Calculated properties

LaScAl2O6 in P4/mmm, at a pressure of 6 GPa | DFT-PBEsol | cell volume per atom 9.8 Å3/atom
Ag6InSb in I4/mmm | DFT-PBEsol | cell volume per atom 18.5 Å3/atom